Calculated properties

Within r²SCAN, an O atom (bonded to 2 In and 2 Ga at 1.96 to 2.34 Å) in amorphous mixed oxide of indium, gallium and zinc in the atomic proportions 2:1:2 (sample 4, generated by quenching, no defect introduced) (remark: such values missed their lab check; a learned potential made the glass) is found to have a quadrupole coupling C_Q of ¹⁷O of 2.41 MHz and a field-gradient asymmetry η of 0.85.

Within CCSD(T)//ωB97X-D3(BJ), electron-impact ion-pair formation of Lu⁺ and Cl⁻ from gas-phase LuCl (remark: not checked against measurements) is found to have a thermochemical threshold energy at 0 K of 7.34 eV.

Within r2SCAN-D4/SMD//B3LYP-D4 with 12 explicit outer waters, the dissociation step [Fe(C6H4O2)(H2O)4]⁺ = [Fe(C6H4O2)(OH)(H2O)3] + H⁺ (aqueous) (ligand, in any protonation state: catecholate) (remark: the same calculation in ωB97M-V/SMD missed its lab check; the method's mean absolute error on like measurements is 2.6 log units; a ligand is largely a radical, so the oxidation state is only formal) is found to have a pKa at 25 °C of 5.7.

the gas-phase reaction BMe2(iBu) → BMe2 + iBu was studied in ωB97M-V//PBE0-D3(BJ) (remark: not checked against measurements), where its bond dissociation enthalpy at 298 K equals 427.7 kJ/mol, its Gibbs energy of reaction at 298 K and 1 bar equals 369 kJ/mol, its Gibbs energy of reaction at 500 K and 1 bar equals 328 kJ/mol and its Gibbs energy of reaction at 700 K and 1 bar equals 287 kJ/mol.

Within PBEsol, an N vacancy in an m-ZrO2(010) stack contacted on both sides by TiN(001) electrodes (in the interfacial atomic layer of the electrode at interface 1, 5 Ti nearest neighbours, areal density 9.2×10¹³ cm⁻²) (remark: one site in one model; not checked against measurements) is found to have a formation energy at the electrode's Fermi level (against N2 molecules) of 2.60 eV.

the reaction HI* → H* + I* on Si-terminated TaSi2(10-12) was studied in rev-vdW-DF2, where its I-H distance in the transition state (breaking bond) equals 1.77 Å, its magnitude of the transition state's imaginary frequency (rigid slab) equals 31 cm-1, its net Bader charge on the adsorbate in the transition state equals -0.22 e and its zero-point correction to the forward barrier equals -0.02 eV.

Within harmonic transition-state theory on rev-vdW-DF2, the reaction H2O* + F* → HF* + OH* on the Cu(111) surface (remark: this method missed its lab check on barriers; a lower minimum lies just before the saddle) is found to have a log10 of the forward rate constant in s⁻¹ (200 °C, per site at unit coverages) of 10.7, a log10 of the forward rate constant in s⁻¹ (300 °C, per site at unit coverages) of 11.0 and a log10 of the forward rate constant in s⁻¹ (400 °C, per site at unit coverages) of 11.3.

the reaction in which H2O2 in water oxidizes the germanium–silicon bond of the SiGe model cluster GeH(SiH3)2-SiH3 (oxidation by a one-step mechanism, 1 mol dm⁻³ etchant, 3 explicit water molecules added) was studied in PBE0-D3(BJ)/SMD//B3LYP-D4 (remark: this method missed its lab check; ωB97M-V's barriers for Ge and SiGe are far above those from measured etch rates), where its Gibbs energy barrier at 25 °C (largest rise from the reactants or any minimum reached first) equals 115.2 kJ/mol and its log10 of the Eyring rate per bond in s⁻¹ (25 °C, 1 mol/L of etchant) equals -7.4.